With DFT (r2SCAN), we obtain for monoclinic Au2InSb (Pm, no. 6) a density of states within about 0.4 eV of the Fermi energy of 0.383 states/eV per atom.
With DFT (LDA), we obtain for a substitutional W impurity at the Zr site in tetragonal ZrS (P4/nmm, no. 129) (dopant: W, 12.5%) a density of states within about 0.4 eV of the Fermi energy of 0.462 states/eV per atom.
With DFT (r2SCAN), we obtain for neutral antisite Sc on the Zr sublattice in tetragonal Sc4ZrCu (P4/mmm, no. 123) (cell size N_atoms = 24) a density of states within about 0.4 eV of the Fermi energy of 1.267 states/eV per atom.
Calculations on VZn3Pt5 (Imm2) with DFT (r2SCAN) yield a density of states within about 0.4 eV of the Fermi energy of 0.612 states/eV per atom.
With rVV10, we obtain for a substitutional Re impurity at the Ta site (site 2 of 2) in 6R-TaSe2 (R3m, no. 160) (1-in-8 replacement) a density of states within about 0.4 eV of the Fermi energy of 0.407 states/eV per atom.
Calculations on a neutral vacancy on the Zn sublattice (next to 3 Al and 9 Zn) in hexagonal Zn4Al3 (P63/m, no. 176) (cell size N_atoms = 28) with DFT (LDA) yield a density of states within about 0.4 eV of the Fermi energy of 0.347 states/eV per atom.
Calculations on W substituting for Mo (next to 4 Mo and 4 Nb) in Nb7Mo5 (Cmmm) (1 in 10) with DFT-PBEsol yield a density of states within about 0.4 eV of the Fermi energy of 0.817 states/eV per atom.
Calculations on a substitutional Lu impurity at the Y site in orthorhombic YCu3Al2 (Cmcm, no. 63) (1-in-4 replacement) with vdW-DF2 yield a density of states within about 0.4 eV of the Fermi energy of 0.446 states/eV per atom.